When the reaction O-AlCl2* + H2O2 → O-AlCl(OOH)* + HCl (co-reactant's ligand exchange; following O-H* + AlCl3 → O-AlCl2* + HCl; the grafted Al is bonded to one O and one OH of the surface) on (101) surface of α-cristobalite SiO2 with 4.9 Q³ silanols per nm² (simulation box cross-sectional area: 1.63 nm2) is calculated with rev-vdW-DF2//r2SCAN+rVV10 (remark: not checked against measurements), the E_ads before reaction (negative = bound) is -0.93 eV, the energy of reaction ΔE_r (reactants and products both separated) is 0.22 eV, the reaction energy from isolated reactants to adsorbed products (before desorption) is -0.23 eV and the desorption energy of the gas-phase product is 0.45 eV.

We ran rev-vdW-DF2//r2SCAN+rVV10 on the etch step CHF3(g) → CHF2 (on 1 P) + F (on 1 Ga) (CHF3 breaking its C-F bond) on clean GaP(110) (periodic surface cell, 1.25 nm² in area) (remark: not checked against measurements) and found that its reactant adsorption energy before reaction (negative means binding) is -0.23 eV and its reaction energy referenced to the separated reactants is -0.90 eV.

When the ligand transfer F* + AlCl3 → Cl* + AlFCl2, which hands Cl to a top La atom (originally bonded to 9 F) on LaF3(0001) (1.33 nm² cell) is calculated with rev-vdW-DF2//r2SCAN+rVV10 (remark: not checked against measurements), the reactant adsorption energy before reaction (negative means binding) is -1.98 eV, the reaction energy at infinite separation of both reactants and products is -0.35 eV, the reaction energy from the separated reactants to the adsorbed products, before desorption is -2.53 eV and the product desorption energy is 2.18 eV.

When the ligand transfer O* + Htfac → O-H* + tfac* (tfac = trifluoroacetylacetonate), which hands tfac to a top Mg atom (originally bonded to 5 O) on clean MgO(100) (periodic surface cell, 1.41 nm² in area) is calculated with r2SCAN+rVV10 (remark: not checked against measurements), the reactant adsorption energy before reaction (negative means binding) is -0.93 eV and the reaction energy referenced to the separated reactants is -1.79 eV.

We ran rev-vdW-DF2//r2SCAN+rVV10 on the reaction Ga(CH3)3(g) → Ga(CH3)2* + CH3* (dissociative adsorption) at two atoms of one trimer (bare As and bare As) on InAs(111)B-2×2 free of foreign adsorbates (slab model with a 1.92 nm² lateral cell) (remark: not checked against measurements) and found that its reactant adsorption energy (negative if bound) is -0.53 eV and its reaction energy ΔE, separated reactants → product, at the most favorable site found is -0.86 eV.

When the ligand transfer F* + HBr → Br* + HF, which hands Br to a top In atom (originally bonded to 3 O and 3 F) on fluorinated bixbyite In2O3(111), with 3.4 F per nm² (1.78 nm² cell) is calculated with ωB97M-V//r2SCAN+rVV10 (remark: not checked against measurements; the reagent may bind far more strongly at the surface's O), the reactant adsorption energy before reaction (negative means binding) is -0.25 eV.

When the reaction O-H* + SiH(NMe2)3 → O-SiH(NMe2)2* + HNMe2 (first ligand exchange) on hydroxylated monoclinic-phase ZrO2(-111) slab with 2.3 on-top OH, 2.3 bridging OH and 2.3 H2O per nm² (slab model with a 1.33 nm² lateral cell) is calculated with r2SCAN+rVV10 (remark: not checked against measurements), the reactant adsorption energy (negative if bound) is -0.91 eV, the E_rxn (separated products vs. separated reactants) is -1.12 eV, the reaction energy at the most stable site found, from separated reactants to separated products is -1.42 eV, the reaction energy from separated reactants to adsorbed products, before desorption is -1.65 eV and the desorption energy of the gaseous product is 0.53 eV.

We ran rev-vdW-DF2//r2SCAN+rVV10 on the ligand transfer O* + PCl3 → O-PCl2* + Cl*, which hands Cl to a top Al atom (originally bonded to 3 O) on bare amorphous Al2O3 surface (periodic surface cell, 1.11 nm² in area) (remark: not checked against measurements; one patch of a glass that a learned potential made) and found that its reactant adsorption energy before reaction (negative means binding) is -0.74 eV, its reaction energy referenced to the separated reactants is -2.02 eV and its ΔE_rxn (separated reactants → product, most favourable site found) is -2.27 eV.

We ran HSE06-D3(BJ)//r2SCAN+rVV10 on the reaction SiH3(NiPr2) → SiH3* + NiPr2* (dissociative adsorption) on bare AlN(10-10) (0.93 nm² cell) (remark: not checked against measurements) and found that its reactant adsorption energy (negative if bound) is -1.91 eV, its energy of reaction, from isolated reactants to product is -2.55 eV and its reaction energy ΔE, separated reactants → product, at the most favorable site found is -3.50 eV.

When the etch step H2O2(g) → H2O (near the surface, with no covalent bond to it) + O (on the site's own Si and its neighbour Si), with the surface's Si-Si (the named bond) parted (the first reaction of H2O2 near the Si-Si chain bond of (*Si)(*SiH)2SiH) on (110)-oriented silicon in which every top surface atom carries one H atom (simulation box with 1.25 nm² in-plane area) is calculated with HSE06-D3(BJ)//r2SCAN+rVV10 (remark: not checked against measurements), the E_ads of the reactant (negative if bound) is -0.16 eV and the ΔE_rxn from isolated reactants to product is -4.68 eV.

When the reaction Ga(CH3)3(g) → Ga(CH3)2* + CH3* (dissociative adsorption; Ga(CH3)2 goes to the N atom and CH3 to the Ga atom) at two bonded surface atoms (bare Ga and bare N) on clean GaN:Sc (10-10) (one Sc on the closest like outermost-layer site not bonded to the site of interest) (slab model with a 1.32 nm² lateral cell) is calculated with HSE06-D3(BJ)//r2SCAN+rVV10 (remark: not checked against measurements), the reactant adsorption energy (negative if bound) is -2.20 eV and the energy of reaction, from isolated reactants to product is -2.70 eV.

When the ligand transfer Cl* + Hhfac → hfac* + HCl, which hands hfac to a top Cu atom (originally bonded to 3 Cl) on CuCl(110) (1.60 nm² cell) is calculated with r2SCAN+rVV10 (remark: not checked against measurements; the whole slab distorted, so it may not be the real surface), the reactant adsorption energy before reaction (negative means binding) is -0.78 eV and the overall reaction energy for the lowest-energy surface structure found, separated reactants to separated products is 0.42 eV.

We ran rev-vdW-DF2//r2SCAN+rVV10 on the reaction SiH4(g) → SiH3* + H* (dissociative adsorption; SiH3 goes to the P atom and H to the In atom) at two top atoms that face each other across a trough (bare In and bare P) on pristine (110) facet of InP (simulation box cross-sectional area: 1.47 nm2) (remark: not checked against measurements) and found that its E_ads before reaction (negative = bound) is -0.32 eV and its reaction energy ΔE_r with respect to the isolated reactants is -0.27 eV.

When the etch step HCl(g) → Cl (on 1 In) + H (on 1 As) (HCl splitting its H-Cl bond, starting over In and As) on clean In0.5Ga0.5As(110) surface (simulation box with 1.46 nm² in-plane area) is calculated with r2SCAN+rVV10 (remark: not checked against measurements; the alloy is an ordered stand-in), the E_ads of the reactant (negative if bound) is -0.53 eV, the ΔE_rxn from isolated reactants to product is -1.14 eV and the energy of the same dissociation relative to the separated reactants, product in its lowest-energy structure found even if bonded otherwise than in the equation is -1.25 eV.

When the reaction O-H* + ZrCl4 → O-ZrCl3* + HCl (first ligand exchange) on hydroxylated monoclinic HfO2(-111), with 2.3 terminal OH and 2.3 bridging OH per nm² (1.31 nm² cell) is calculated with rev-vdW-DF2//r2SCAN+rVV10 (remark: not checked against measurements; other bonds change too), the reactant adsorption energy (negative if bound) is -2.49 eV.

We ran RPBE//r2SCAN+rVV10 on the etch step (*C)2(*CH)CH + NF2(g) → (*C)2(*CH)C• + NHF2(g) (NF2• taking H) on diamond(100)-(2×1), with one H on each dimer atom (simulation box with 1.01 nm² in-plane area) (remark: not checked against measurements) and found that its E_ads of the reactant (negative if bound) is 0.07 eV and its energy of reaction for infinitely separated reactants and products is 1.26 eV.